First-principles data

Within DFT-r2SCAN, Si-doped Ge (Fd-3m, 3.12 at.% substitutional Si, 1.4×10²¹ cm⁻³) (neutral dopants in a periodic supercell, lattice constants fixed at the undoped r2SCAN values, -43m site symmetry) (remark: not checked against measurements) is found to have an average bond length around Si of 2.420 Å, an off-centre displacement of silicon of 0.00 Å and a mean radius R1 of the replaced atom's first coordination shell in the dopant-free host of 2.458 Å.

Within DFT-r2SCAN, InGaZnO4 (R3m) with Si on 25% of the In sites (3.1×10²¹ cm⁻³) (crystal with Ga and Zn in separate layers, periodic array of neutral dopants, at the undoped r2SCAN lattice, site symmetry 3m) (remark: not checked against measurements) is found to have an average bond length around Si of 1.871 Å, a minimum nearest-neighbor bond length d_min of Si of 1.866 Å, a largest first-shell Si–neighbor separation of 1.876 Å, an off-centre displacement of silicon of 0.02 Å and a mean radius R1 of the replaced atom's first coordination shell in the dopant-free host of 2.188 Å.